Simulation summary

RuO4 adsorbed on the bare a-InGaZnO4 surface (a = amorphous), undissociated, 0.86 molecules/nm²; r²SCAN+rVV10 (remark: one small patch, and a learned potential made the glass); shortest bond from adsorbate Ru to surface O 2.09 Å; shortest bond from adsorbate O to surface Ga 2.25 Å; shortest bond from adsorbate O to surface In 2.23 Å; shortest bond from adsorbate O to surface Zn 2.03 Å; largest adsorption-induced change in Ru-O bond length 0.103 Å